DFT results

BiMgLi3Cs4Te3 (space group No. 12), (001) surface plane by r2SCAN+rVV10 → ionisation energy I at the semilocal level 1.89 eV, χ (semilocal DFT) 0.25 eV
InCd2MgLiS5 (space group No. 6), (001) surface plane by r2SCAN+rVV10 → ionisation energy I at the semilocal level 6.77 eV, χ (semilocal DFT) 4.98 eV
Al2CsSbTe2 (space group No. 115), (001) surface plane by r2SCAN+rVV10 → ionisation energy I at the semilocal level 1.60 eV, χ (semilocal DFT) 0.17 eV
half-Heusler PtScSb, (110) surface plane by r2SCAN+rVV10 → ionisation energy I at the semilocal level 4.13 eV, χ (semilocal DFT) 3.38 eV
Sc4O6H2Se (space group No. 166), (0001) surface plane by r2SCAN+rVV10 → ionisation energy I at the semilocal level 1.62 eV, χ (semilocal DFT) 0.21 eV
Cd5H2F12 (space group No. 12), (001) surface plane by r2SCAN+rVV10 → ionisation energy I at the semilocal level 9.76 eV, χ (semilocal DFT) 5.78 eV
GaNaK2As2 (space group No. 72), (010) surface plane by r2SCAN+rVV10 → ionisation energy I at the semilocal level 2.30 eV, χ (semilocal DFT) 0.70 eV
CdBaSiSe4 (space group No. 40), (110) surface plane, against: water by r2SCAN+rVV10 → ionisation energy I at the semilocal level 5.94 eV, χ (semilocal DFT) 3.42 eV
Pb2Sb3O9Br (space group No. 147), (0001) surface plane by r2SCAN+rVV10 → ionisation energy I at the semilocal level 7.28 eV, χ (semilocal DFT) 4.98 eV
Mg10Al3O4(NH)2(CN2)8F (space group No. 160), (0001) surface plane by r2SCAN+rVV10 → ionisation energy I at the semilocal level 1.29 eV, χ (semilocal DFT) 0.32 eV
HfMgO3 (space group No. 148), (0001) surface plane by r2SCAN (remark: about 1.4 eV more on a face of like energy) → ionisation energy I at the semilocal level 6.02 eV, χ (semilocal DFT) 0.40 eV
Al2AsP (space group Pna21), (100) surface, against: water by r2SCAN+rVV10 → ionisation energy I at the semilocal level 5.72 eV, χ (semilocal DFT) 3.56 eV
Sc3Bi2SbO12 (space group No. 13), (13-1) surface plane by r2SCAN+rVV10 → ionisation energy I at the semilocal level 7.83 eV, χ (semilocal DFT) 5.93 eV
ZrTiMo2O10 (space group P-1), (001) surface by r2SCAN+rVV10 → ionisation energy I at the semilocal level 9.03 eV, χ (semilocal DFT) 6.65 eV
ZnCs6As2Se (space group No. 166), (0001) surface plane by r2SCAN+rVV10 → ionisation energy I at the semilocal level 2.16 eV, χ (semilocal DFT) 1.07 eV
AlDyO3 (space group No. 62), (010) surface plane, against: CdTe by r2SCAN+rVV10 (remark: about 0.4 eV less on a face of like energy; 4f levels left out) → ionisation energy I at the semilocal level 7.20 eV, χ (semilocal DFT) 0.84 eV
YKO2 (space group No. 166), (10-14) surface plane by r2SCAN+rVV10 → ionisation energy I at the semilocal level 4.42 eV, χ (semilocal DFT) -0.09 eV
LaNaTe2 (space group No. 166), (0001) surface plane by r2SCAN+rVV10 (remark: about 1.2 eV more on a face of like energy) → ionisation energy I at the semilocal level 3.89 eV, χ (semilocal DFT) 2.13 eV
NiTc2O8 (space group P-3m1), (0001) surface by r2SCAN+rVV10 → ionisation energy I at the semilocal level 8.16 eV, χ (semilocal DFT) 5.63 eV
PdSn3O8 (space group Cmmm), (010) surface by r2SCAN+rVV10 → ionisation energy I at the semilocal level 7.62 eV, χ (semilocal DFT) 6.57 eV
HgCdZn(SH)S2Cl (space group P21/m), (001) surface by r2SCAN+D3 → ionisation energy I at the semilocal level 7.10 eV, χ (semilocal DFT) 5.30 eV
ScMgTmCS2 (space group No. 156), (01-12) surface plane, against: TiO2 by r2SCAN (remark: 4f levels left out) → ionisation energy I at the semilocal level 4.31 eV, χ (semilocal DFT) 3.55 eV
NiFeZr2Sb2 (space group No. 122), (110) surface plane by r2SCAN+rVV10 → ionisation energy I at the semilocal level 4.15 eV, χ (semilocal DFT) 3.45 eV
tetragonal perovskite NbKO3, (100) surface plane, against: water by r2SCAN+rVV10 (remark: about 1.8 eV more on a face of like energy; a learned potential puts a cut that couldn't be used 0.21 J/m² lower) → ionisation energy I at the semilocal level 4.92 eV, χ (semilocal DFT) 2.92 eV
ZrGa3LaCa2Si2O14 (space group No. 5), (100) surface plane, against: SiC by r2SCAN → ionisation energy I at the semilocal level 7.50 eV, χ (semilocal DFT) 2.68 eV
W2O9B2 (space group No. 155), (0001) surface plane by r2SCAN+rVV10 → ionisation energy I at the semilocal level 8.01 eV, χ (semilocal DFT) 5.64 eV
AlKTeSe (space group No. 15), (001) surface plane, against: water by r2SCAN+rVV10 → ionisation energy I at the semilocal level 5.24 eV, χ (semilocal DFT) 2.23 eV
Mg4KSbTe3 (space group No. 164), (0001) surface plane by r2SCAN+rVV10 (remark: about 0.4 eV less on a face of like energy) → ionisation energy I at the semilocal level 1.91 eV, χ (semilocal DFT) 0.31 eV
SnBa2B6S12 (space group No. 148), (0001) surface plane by r2SCAN → ionisation energy I at the semilocal level 5.13 eV, χ (semilocal DFT) 3.26 eV
Li2N2H7As (space group No. 5), (001) surface plane by r2SCAN+rVV10 → ionisation energy I at the semilocal level 2.88 eV, χ (semilocal DFT) 0.73 eV
GaTlCl6 (space group No. 2), (001) surface plane by r2SCAN+rVV10 → ionisation energy I at the semilocal level 8.31 eV, χ (semilocal DFT) 7.39 eV
WMg3N4 (space group No. 62), (100) surface plane by r2SCAN+rVV10 → ionisation energy I at the semilocal level 5.11 eV, χ (semilocal DFT) 1.41 eV